Simulation summary

Compound	Space group	Case	Functional	Result	measured
MoSeTe	P2₁/m	atomically thin sheet, 2 layers	PBE+D3(BJ)	cleavage energy 0.56 J/m2	-
Ti₄WC₅	R3̄m	P replacing C (PC) (site 2 of 3), 6.67% P	PW91	density of states N(E) averaged over approximately EF ± 0.4 eV 0.283 states/eV per atom	-
Al₆SbP₂As₃ (101̄0) surface	P31m	12.0 Å film	DFT (PBE)	ionization potential (IP) 5.35 eV	-
Al₂Th	P6/mmm	-	DFT (r2SCAN)	unit-cell edge length a 4.403 Å; cell length c 4.190 Å; ρ_calc 6.751 g/cc; nearest-neighbor distance averaged over all atoms 2.793 Å; minimum nearest-neighbour distance 2.542 Å	a = 4.393, c = 4.164 Å (AlB2 type, X-ray powder diffraction), density 6.84 g/cm³ (AlB2 type, powder, experimental density)